Simulation summary

We ran RPBE on rescaled r2SCAN geometries on Oᵢ diffusion in tetragonal intermetallic CuAl₂ in I4/mcm (remark: not checked against measurements) and found that its diffusion barrier along [001] without ZPE correction is 1.05 eV and its diffusion barrier along [001] with r2SCAN zero-point correction is 1.04 eV.